First-principles data

L12 Rh₃Ta was studied in DFT (PBE), where its formation energy equals -0.61 eV per atom. zinc-blende InAs (F-43m) was studied in revPBE, where its formation energy equals -0.23 eV per atom. When it is measured, the formation enthalpy is -13.9 kcal/mol (298 K, hot-zone calorimetry). monoclinic gallium(III) oxide was studied in hybrid DFT (HSE06), where its formation energy equals -1.96 eV per atom. Experiment gives it a formation enthalpy of -1080 kJ/mol (298 K). Within B3LYP, CsLaO₁₂P₄ (P2₁) is found to have a formation energy of -2.65 eV per atom.